Calculated properties

compound, space group, system, method, remark, integrated spin magnetization in the atom's Voronoi volume [electrons]
monoclinic hafnium dioxide, P21/c, "Ti_Hf–Si_Hf center, charge +1, spin 1/2, about C1 symmetry, nucleus: Hf with 7 O at 2.05 to 2.23 Å, 3.71 Å from the atom with the most spin", DD-PBE0 on HSE06 geometries, "a lower, rearranged state exists", -0.004